First-principles data

Ba3WS6 (Fm-3m), at 3 GPa by B3LYP -> calculated bandgap energy 1.07 eV
Hg3Zn5S8 (Pm), +3% uniaxial strain along [010], other dimensions held by DFT (LDA) -> hole conductivity effective mass (directional harmonic mean) 0.250 m0, tension-positive uniaxial stress 3.082 GPa